MoZrN$_2$ (11$\bar{2}$0) (P$\bar{6}$m2), 4.5 Å film
functional: PET-MAD-S 1.6 (machine-learned potential)
surface energy: 1.85 J/m²

FeCo2Se4 (C2/m), (001) surface, 5.4 Å film
functional: PBE
surface energy: 0.63 J/m²

khatyrkite (CuAl$_2$), (1 0 0) facet, 12.2 Å film
functional: r²SCAN
surface energy: 1.48 J/m²

face-centered cubic zirconium (0 0 1), 4.5 Å film
functional: r²SCAN
surface energy: 1.34 J/m²
measured: Zr (α (hcp), P63/mmc): mean surface energy = 1.9 J/m²

cubic germanium telluride (1 0 0) (Fm$\bar{3}$m), 18.0 Å film
functional: r²SCAN
remark: doubtful: it includes the strain energy of another functional's geometry
surface energy: 0.10 J/m²

silver (0001) (R$\bar{3}$m), 4.9 Å film
functional: SCC-DFTB (tight binding)
surface energy: 1.04 J/m²
measured: Ag (Fm-3m): mean surface energy = 1.13 J/m²

HgCdSTe (11$\bar{2}$0) (R3m), 4.5 Å film
functional: PET-OMAD-S (machine-learned potential)
surface energy: 0.16 J/m²

HgCdSSe (11$\bar{2}$0) (P3m1), 8.6 Å film
functional: Stillinger-Weber (force field)
surface energy: 0.72 J/m²

MoZr$_3$N$_4$ (11$\bar{2}$0) (P$\bar{6}$m2), 4.7 Å film
functional: MACE-MPA-0 (machine-learned potential)
surface energy: 1.88 J/m²

Co$_2$Mn (0001) (P$\bar{3}$m1), 17.9 Å film
functional: WC
remark: doubtful: it includes the strain energy of another functional's geometry
surface energy: 2.55 J/m²

ZnCdO$_2$ (11$\bar{2}$0) (P3m1), 6.8 Å film
functional: MACE-MPA-0 (machine-learned potential)
surface energy: 0.61 J/m²

hcp cobalt (0001), 5.9 Å film
functional: PBEsol
surface energy: 2.57 J/m²
measured: Co (β (HCP), P63/mmc): mean surface energy = 2.1 J/m²